DFT results

We ran DFT (LDA) on a sheet of YOI in P4/nmm (1 layer) and found that its theoretical direct gap E_g,dir is 3.901 eV.